Compound  Space group  System  Theory  Result  observed
ScInN2  R-3m  -1.6% biaxial strain in the (0001) plane  DFT (PBEsol)  mean atomic volume 12 Å3/atom  -
B2 ScMg  -  -1% [110] uniaxial strain  DFT (r2SCAN)  mean atomic volume 23 Å3/atom  -
InNi₂Ge  Fm3̄m  -  MACE-MPA-0 (machine-learned potential)  mean atomic volume 15 Å3/atom  -
orthorhombic barium titanate  -  -1.5% [001] uniaxial strain  DFT-LDA  theoretical min. direct gap 2.014 eV  unstrained BaTiO3 (tetragonal, P4mm): smallest direct gap = 3.13 eV (single crystal, 298 K, from k^2 extrapolation, optical absorption edge)
SnTiSr₂O₆  I4/m  biaxially strained by +1% in the (001) plane, cell otherwise fixed  DFT (PBEsol)  average electron effective mass 0.60 mₑ  -
CdTe₅  Pmna  -  PBE+D3(BJ)  formation enthalpy 0.1 eV atom⁻¹  -
Li₂AgSb  Fm3̄m  -  SCAN  density of states within about 0.2 eV of the Fermi energy 0.283 states/eV per atom; average Fermi velocity 6.766 10⁵ m/s  -
Cd₂STe  P4̄m2  -  DFT-LDA  elastic stiffness constant C33 65.09 GPa; elastic stiffness constant C44 20.34 GPa; Poisson's ratio (Voigt–Reuss–Hill average) 0.365; longitudinal wave velocity of the polycrystalline aggregate 3.664 km/s; transverse sound velocity v_t of the polycrystalline aggregate 1.690 km/s; θ_D from elastic constants 185.1 K  -